Calculated properties

Q: What does DFT-PBEsol give for WMo₅N₆ [C2/m, #12] (+1% uniaxial strain along [010])?
A: The maximum distance from W to its first-shell neighbors is 2.153 Å and the average lateral strain is -0.250 %.

Q: What does DFT (r2SCAN) give for PbSiGe₂ [P1, #1]?
A: The calculated band gap is 0.00 eV.

Q: What does PBE+D3(BJ) give for Al₂InGa₃As₆ [P31m, #157] (+0.8% biaxial strain in the (0001) plane)?
A: The orientationally averaged effective hole mass (harmonic average) is 0.115 m₀.

Task: estimate the PET-OMat-S (machine-learned potential) result for a sheet of HfSeTe (+1% biaxial strain in its plane).
Answer: E_strained − E_unstrained 1.743 meV per atom and average in-plane stress (tensile positive) 0.638 N/m

Task: estimate the non-SCC DFTB (tight binding) result for high quartz (SiO₂) (at 9 GPa).
Answer: relative enthalpy ΔH vs. the P3121 polymorph 93.70 meV per atom

Q: What does MACE-MPA-0 (machine-learned potential) give for SrVSb₂ [I4/mmm, #139] (+1% biaxial strain in the (110) plane, other dimensions held)?
A: The E_strained − E_unstrained is 1.787 meV per atom and the half-trace of the in-plane stress tensor (compression negative) is 1.003 GPa.

Task: estimate the DFT (r2SCAN) result for Cd₄CF₄ [I4/mmm, #139].
Answer: formation energy per atom -1.40 eV/atom

Task: estimate the rev-vdW-DF2 result for PtNi7Si4 [P-3m1] (at 5 GPa).
Answer: D(E) averaged from about 0.4 eV below to about 0.4 eV above EF 0.485 states/eV per atom